Calculated properties

Formula	Case	Functional	Remark	Adsorption-induced vacuum level shift ΔE_vac (relative to the surface without adsorbate) [eV]
amorphous SiO2 with a surface OH density of 4.1 nm⁻²	intact adsorbed (benzene)(1,3-cyclohexadiene)ruthenium, at a coverage of 0.69/nm²	r2SCAN on r2SCAN+rVV10 geometries	one small patch, and a learned potential made the glass; the surface is metastable, as it has a lower form	-0.22